DFT results

When GaVO₄ (gallium vanadate) (space group C2/m, #12) is calculated with M05-2X, the calculated band gap is 7.07 eV. We ran r2SCAN+rVV10 on RuTeF (space group P3m1) and found that its lowest optical phonon at the zone centre (negative if imaginary) is 146.5 cm⁻¹. When Hf3C2F (space group P-3m1) (on the lattice of Hf3C2N) is calculated with r2SCAN-L, the density of states within about 0.2 eV of the Fermi level is 0.325 states/eV per atom. When Ag₂Zr (space group I4/mmm, #139) is calculated with MS2, the density of states within about 0.2 eV of the Fermi level is 0.541 states/eV per atom and the mean Fermi velocity is 2.469 10⁵ m/s.